Crystal & Case & Functional & Remark & Estimated residual outward kinetic energy of Cl3Si after escape, for a recoil energy of 4.294 eV [eV] & Estimated residual outward kinetic energy of Cl3Si after escape, for a recoil energy of 6.156 eV [eV] & Estimated residual outward kinetic energy of Cl3Si after escape, for a recoil energy of 6.515 eV [eV] \\
\hline
Si0.5Ge0.5(100)-(2×1), with one H on each dimer atom, then modified (added HCl: 4.9 per nm²) & recoil ejection of Cl from the surface, kick along the outward normal to the Cl atom, which has 1 Cl-Si bond to the surface and is outermost, 1.22 nm² cell at 0 K & r2SCAN molecular dynamics & not checked against measurements & 0.13 & 0.69 & 0.72 \\